formula; space group; functional; result; lab value
Cs3KSe2; P-4m2, no. 115; r²SCAN; "ρ 3.470 g/cm3; average distance from each atom to its closest neighbor 3.574 Å; lattice parameter a 5.865 Å; c lattice constant 8.286 Å; mean bond length between the Se site and its 8 nearest neighbours 3.591 Å"; -
In8NP7; P-4m2, no. 115; r²SCAN; "ρ 4.921 g/cm3; average distance from each atom to its closest neighbor 2.438 Å; lattice parameter a 8.203 Å; c lattice constant 5.764 Å; d_avg (In site to first-shell neighbours) 2.480 Å"; -
SrLaIr4; F-43m; PBEsol; "ρ 14.82 g/cm3; average distance from each atom to its closest neighbor 2.856 Å; lattice parameter a 7.641 Å; mean bond length between the La site and its 16 nearest neighbours 3.203 Å"; -
Nb4Ru2Mo3; P-3m1, no. 164; r²SCAN; "ρ 9.836 g/cm3; average distance from each atom to its closest neighbor 2.743 Å; lattice parameter a 4.500 Å; c lattice constant 8.295 Å; mean bond length between the Ru site and its 8 nearest neighbours 2.753 Å"; -
MgCdS2; R-3m, no. 166; PBEsol; "ρ 3.491 g/cm3; average distance from each atom to its closest neighbor 2.381 Å; lattice parameter a 3.931 Å"; -
Sn3CdO4; Amm2; r2SCAN+rVV10; "ρ 6.599 g/cm3; average distance from each atom to its closest neighbor 2.163 Å; lattice parameter a 3.864 Å; cell parameter along the b axis 7.466 Å; c lattice constant 9.291 Å; mean bond length between the Cd site and its 4 nearest neighbours 2.257 Å"; -
B19 titanium nickelide; Pmma, no. 51; r²SCAN; "ρ 6.643 g/cm3; average distance from each atom to its closest neighbor 2.524 Å; lattice parameter a 4.133 Å; cell parameter along the b axis 2.799 Å; c lattice constant 4.604 Å; mean bond length between the Ni site and its 12 nearest neighbours 2.651 Å"; TiNi (phase not stated): density = 6.45 g/cm³ (55-Nitinol, near-equiatomic)
GdTeSe2O; P4/nmm, no. 129; PBEsol; "ρ 6.961 g/cm3; average distance from each atom to its closest neighbor 2.514 Å; lattice parameter a 4.014 Å; c lattice constant 13.59 Å; mean bond length between the Gd site and its 4 nearest neighbours 2.295 Å"; -